- monoclinic ZrO2 (space group P21/c), Mo_i: HSE06 (remark: further charges may be stable) (+3/+2) triple donor level above the valence band 2.88 eV, (+3/+2) triple donor level below the conduction band 2.37 eV, (+2/+1) double donor level above the valence band 3.32 eV, (+2/+1) double donor level below the conduction band 1.94 eV, (+1/0) donor level above the valence band 4.23 eV, (+1/0) donor level below the conduction band 1.03 eV
- α-CaAlF5, V_F, 8f site at (0.22, 0.02, 0.61): HSE06 (+1/0) donor level above the valence band 7.29 eV, (+1/0) donor level below the conduction band 2.34 eV, (0/−1) acceptor level above the valence band 8.09 eV, (0/−1) acceptor level below the conduction band 1.55 eV
- BeCdGe2P4 (space group I-4), V_Ge, crystallographic site 2b, atomic coordinates (0, 0, 0.5): r2SCAN with HSE06 band edges (remark: further charges may be stable) (+2/0) transition level above the valence band 0.06 eV, (+2/0) transition level below the conduction band 1.66 eV, (0/−2) transition level above the valence band 1.71 eV, (0/−2) transition level below the conduction band 0.01 eV
- ScSiSe3 (space group R-3), Cl_Se: HSE06 (remark: further charges may be stable) (+1/−1) transition level above the valence band 1.87 eV, (+1/−1) transition level below the conduction band 0.16 eV
- Sr6YAl(BO3)6 (space group R-3), Mg_Al: HSE06 (remark: further charges may be stable) (0/−1) acceptor level above the valence band 0.63 eV, (0/−1) acceptor level below the conduction band 6.19 eV
- α-YSF (space group P4/nmm), F_S: r2SCAN with HSE06 band edges (+1/0) donor level above the valence band 2.26 eV, (+1/0) donor level below the conduction band 0.02 eV
- WO3 (space group Pbcn), S_O, 8d: 0.22, 0.49, 0.01: HSE06 (remark: further charges may be stable) (+4/0) transition level above the valence band 2.55 eV, (+4/0) transition level below the conduction band 0.32 eV
- InGaS3 (space group Cmc21), In_Ga: HSE06 (+2/0) transition level above the valence band 0.17 eV, (+2/0) transition level below the conduction band 2.61 eV
- ZnV2O6 (space group Pbcn), Cl_O, 8d: 0.08, 0.12, 0.6: HSE06 (+1/0) donor level above the valence band 2.02 eV, (+1/0) donor level below the conduction band 1.49 eV
- α-Al2O3, (Si_Al + N_O) complex: HSE06 (remark: N_O–Si_Al(+4) may not be converged) (+4/+3) transition level above the valence band 0.50 eV, (+4/+3) transition level below the conduction band 7.61 eV
- δ-GeS2 (space group I41/acd), O on S's site, site 32g at 0.03 0.01 0.88: r2SCAN+rVV10 with HSE06 band edges (+1/0) donor level above the valence band 0.06 eV, (+1/0) donor level below the conduction band 3.30 eV
- ZnGa2Se4 (space group P-42m), Ga_i: r2SCAN with HSE06 band edges (remark: further charges may be stable) (+3/+1) transition level above the valence band 1.46 eV, (+3/+1) transition level below the conduction band 0.71 eV